Relaxed structures from a DFT study of one F atom on free-standing monolayer h-BN with a four-atom hole (one B and its three neighbours)

They can include metastable forms, forms that only their symmetry keeps from distorting, and reference structures, such as a clean host or a free molecule. Many lattices were held, and may come from another functional. Learned potentials proposed many of the starting structures, and made any amorphous part.

A sheet (35 B, 1 F and 33 N atoms, net moment 1 μB), relaxed in r2SCAN+rVV10:
69
Lattice="14.9898 0 0 -7.4949 12.9816 0 0 0 14" pbc="T T F"
B 12.524 0.036 6.15
N 12.665 1.457 6.249
B 10.031 0.029 6.335
N 7.493 1.463 6.345
N 10.055 1.469 6.304
B -1.019 2.195 6.294
B 8.77 2.178 6.325
B 11.34 2.176 6.296
N -1.212 3.628 6.33
N 8.757 3.621 6.328
N 11.281 3.617 6.314
B -2.466 4.343 6.325
B 10.015 4.34 6.323
N -2.474 5.79 6.335
N 10.01 5.789 6.328
B -3.726 6.511 6.332
B 8.757 6.519 6.346
N -3.724 7.956 6.34
N 3.802 12.296 6.322
B 4.962 0.004 6.375
B 7.502 0.021 6.36
N 2.253 1.31 6.386
N 4.922 1.438 6.374
B 0.995 2.142 6.352
B 3.605 2.091 6.381
B 6.208 2.164 6.36
N 1.222 3.589 6.364
N 3.699 3.558 6.384
N 6.232 3.608 6.363
B 2.478 4.31 6.385
B 4.97 4.31 6.385
B 7.495 4.338 6.35
B 0.016 4.373 6.356
N 0.024 5.805 6.37
N 2.511 5.77 6.401
N 5.006 5.773 6.407
N 7.507 5.788 6.363
B -1.227 6.519 6.356
B 1.278 6.517 6.395
B 3.763 6.503 6.417
B 6.264 6.522 6.408
N -1.219 7.959 6.362
N 1.285 7.962 6.411
N 3.784 7.957 6.445
N 8.765 7.975 6.356
B -4.974 8.686 6.355
B -2.47 8.672 6.351
B 0.034 8.682 6.385
B 2.538 8.685 6.44
B 7.549 8.751 6.434
N -4.965 10.129 6.374
N -2.463 10.113 6.356
N 0.036 10.126 6.379
N 2.547 10.132 6.44
B -3.708 10.821 6.369
B -1.22 10.842 6.367
B 1.289 10.849 6.392
N -3.784 12.258 6.39
N -1.252 12.284 6.368
N 1.276 12.293 6.369
B -5.151 12.783 6.419
N 6.293 7.987 6.458
B 5.036 8.693 6.503
N 7.592 10.244 6.547
B 3.804 10.853 6.476
B -6.113 11.006 6.473
N 5.05 10.137 6.634
B 6.313 10.812 6.923
F 6.324 11.817 7.849

A sheet (35 B, 1 F and 33 N atoms, net moment 1 μB), relaxed in r2SCAN+rVV10:
69
Lattice="14.9898 0 0 -7.4949 12.9816 0 0 0 14" pbc="T T F"
B 7.476 0.006 7.002
B 9.995 0.023 7.001
B 12.449 0.079 7
N 2.207 1.274 7.001
N 4.894 1.417 7.002
N 7.472 1.446 7.002
N 12.655 1.446 7
N 10.039 1.455 7.002
B 0.935 2.115 7
B 3.56 2.057 7.001
B 6.176 2.141 7.002
B -0.954 2.184 7
B 8.744 2.164 7.002
B 11.325 2.172 7.001
N 3.673 3.531 7.001
N -1.217 3.621 6.999
N 1.199 3.585 7
N 6.21 3.586 7.001
N 8.74 3.604 7.001
N 11.268 3.604 7
B -2.464 4.327 6.999
B 2.446 4.285 7.001
B 4.941 4.278 7.001
B 7.473 4.314 7.001
B 10.002 4.324 7
B 0.007 4.367 6.998
N 4.988 5.749 7
N -2.486 5.777 6.998
N 0.011 5.804 6.998
N 2.493 5.754 7.002
N 7.491 5.767 7
N 9.996 5.772 7
B -3.736 6.497 6.999
B -1.237 6.508 6.998
B 1.263 6.502 7.001
B 3.742 6.472 7.001
B 6.245 6.49 7
B 8.745 6.499 7
N -3.736 7.942 6.999
N -1.229 7.947 6.999
N 3.767 7.933 7
N 1.275 7.952 7.001
N 6.279 7.966 6.999
N 8.754 7.957 7
B 5.016 8.646 7
B -4.981 8.682 7
B -2.479 8.659 6.999
B 0.02 8.667 7
B 2.521 8.663 7.001
B 7.542 8.72 7
N -4.971 10.118 7
N -2.467 10.092 7.001
N 0.027 10.112 7.001
N 2.532 10.117 7.001
N 5.031 10.114 6.999
N 7.579 10.235 6.999
B 6.292 10.746 6.999
B -3.711 10.807 7
B -1.234 10.827 7.001
B 1.267 10.835 7.001
B 3.769 10.832 7
B -6.084 11.055 7
N -3.791 12.23 7
F 6.208 12.237 6.998
N -1.266 12.266 7.001
N 1.258 12.279 7.002
N 3.778 12.281 7.001
B -5.19 12.745 7
B -2.559 12.961 7.001

A sheet (35 B, 1 F and 33 N atoms, net moment 1 μB), relaxed in r2SCAN+rVV10:
69
Lattice="14.9898 0 0 -7.4949 12.9816 0 0 0 14" pbc="T T F"
N 2.248 1.298 6.539
N 4.914 1.425 6.531
N 7.486 1.445 6.525
N 10.053 1.442 6.524
N 12.686 1.397 6.54
B 0.987 2.126 6.544
B 3.599 2.078 6.533
B 6.202 2.149 6.521
B 11.352 2.13 6.519
B -1.019 2.163 6.543
B 8.767 2.157 6.514
N 3.691 3.545 6.533
N -1.222 3.6 6.544
N 6.224 3.594 6.51
N 8.75 3.602 6.5
N 11.278 3.581 6.509
B -2.477 4.316 6.53
B 2.466 4.294 6.549
B 4.962 4.298 6.522
B 7.487 4.323 6.501
B 10.01 4.315 6.502
N -2.492 5.766 6.538
N 4.994 5.762 6.526
N 7.493 5.778 6.499
N 9.994 5.771 6.504
B -3.744 6.494 6.524
B 6.251 6.515 6.513
B 8.741 6.512 6.5
N -3.748 7.941 6.534
N 6.275 7.986 6.521
N 8.739 7.977 6.505
B -4.996 8.68 6.525
B 7.52 8.767 6.515
N -4.989 10.124 6.537
N 7.552 10.289 6.533
B -3.728 10.808 6.549
B -6.132 11.018 6.537
N -3.796 12.246 6.547
B -5.161 12.775 6.54
B -2.544 12.971 6.545
B 7.491 0.002 6.552
B 10.023 0.002 6.565
N 1.212 3.572 6.553
B 0.001 4.35 6.556
N 0.005 5.782 6.568
N 2.495 5.752 6.562
B -1.247 6.496 6.561
B 1.258 6.495 6.576
B 3.747 6.487 6.554
N -1.243 7.937 6.573
N 1.26 7.938 6.592
N 3.762 7.939 6.574
B -2.493 8.655 6.557
B 0.009 8.66 6.588
B 2.511 8.66 6.6
B 5.013 8.68 6.564
N -2.486 10.096 6.562
N 0.009 10.105 6.591
N 2.508 10.103 6.623
N 5.015 10.126 6.607
B -1.242 10.825 6.571
B 1.26 10.827 6.599
B 3.756 10.824 6.626
B 6.234 10.909 6.562
N -1.266 12.267 6.559
N 1.261 12.271 6.573
N 3.782 12.263 6.61
B 5.069 12.928 6.574
F 6.116 12.19 7.501
